Computed values

r²SCAN run on PtSi₄ [Ccce, No. 68] finished: longest Pt–neighbour distance in the first coordination sphere = 2.519 Å
r²SCAN run on Pt2CoPdNi4Si4 [Amm2], +1% biaxial strain in the (001) plane finished: longest Pt–neighbour distance in the first coordination sphere = 2.999 Å, ε_⊥ (normal to the (001) plane) = -0.844 %
r²SCAN run on Al₆Ni₃Pt₂Ti [Amm2, No. 38], +2.25% uniaxial strain parallel to [100] finished: longest Pt–neighbour distance in the first coordination sphere = 3.263 Å
r²SCAN run on PtPdGeSi [Pm], +2% uniaxial strain along [001] finished: longest Pt–neighbour distance in the first coordination sphere = 3.055 Å, mean strain normal to the load axis = -0.699 %
r2SCAN+D3(BJ) run on PtTe₄Ti [P2/m, No. 10], at a pressure of 0.5 GPa finished: longest Pt–neighbour distance in the first coordination sphere = 2.742 Å, ΔV/V_0 = -1.428 %
GGA-PBEsol run on Fe₃MnNiPt [Pmm2, No. 25], at a pressure of 5 GPa (remark: doubtful) finished: longest Pt–neighbour distance in the first coordination sphere = 2.591 Å, ΔV/V_0 = -2.335 %
r²SCAN run on PtZn7 [Fm-3m], +1% biaxial strain in the (110) plane finished: longest Pt–neighbour distance in the first coordination sphere = 2.734 Å
r2SCAN+D3(BJ) run on C16H12N2O8PtS4 [P-1], at 2 GPa finished: longest Pt–neighbour distance in the first coordination sphere = 2.304 Å, ΔV/V_0 = -8.786 %
HSE06+D3 run on C₁₀H₁₄O₄Pt [P1̄, No. 2] finished: longest Pt–neighbour distance in the first coordination sphere = 1.985 Å
GGA-PBEsol run on Fe5PtPdNi [Amm2], +1% biaxial strain in the (001) plane finished: longest Pt–neighbour distance in the first coordination sphere = 2.630 Å, ε_⊥ (normal to the (001) plane) = -1.394 %
r²SCAN run on IrMo₃PtRu [Amm2, No. 38] finished: longest Pt–neighbour distance in the first coordination sphere = 2.845 Å
r²SCAN run on NiPt [Pmma, No. 51] finished: longest Pt–neighbour distance in the first coordination sphere = 2.767 Å
r²SCAN run on AgAuGa₄Pt₂ [Pm, No. 6], -1% equibiaxial strain in (010) finished: longest Pt–neighbour distance in the first coordination sphere = 2.594 Å, ε_⊥ (normal to the (010) plane) = 1.485 %
r²SCAN run on PdPt₃Si₄ [P1̄, No. 2], -4.5% uniaxial strain parallel to [100] finished: longest Pt–neighbour distance in the first coordination sphere = 2.975 Å, mean strain normal to the load axis = 1.568 %
r²SCAN run on Ge₄Ni₃Pt [Pm, No. 6], +4.5% uniaxial strain parallel to [010] finished: longest Pt–neighbour distance in the first coordination sphere = 2.938 Å, mean strain normal to the load axis = -1.566 %
GGA-PBEsol run on CoFe₃Pt₂ [P2/m, No. 10], -3.6% equibiaxial strain in (010) finished: longest Pt–neighbour distance in the first coordination sphere = 2.935 Å, ε_⊥ (normal to the (010) plane) = 4.156 %
GGA-PBEsol run on FeMnNiPt [Pmmm, No. 47], -0.75% equibiaxial strain in (001) finished: longest Pt–neighbour distance in the first coordination sphere = 2.595 Å, ε_⊥ (normal to the (001) plane) = 0.757 %
r2SCAN+D3(BJ) run on PtS2Cl6 [P-1] finished: longest Pt–neighbour distance in the first coordination sphere = 2.311 Å
r2SCAN+rVV10 run on F₂PtS₂ [C2/m, No. 12], at a pressure of 1.5 GPa finished: longest Pt–neighbour distance in the first coordination sphere = 2.021 Å, ΔV/V_0 = -5.308 %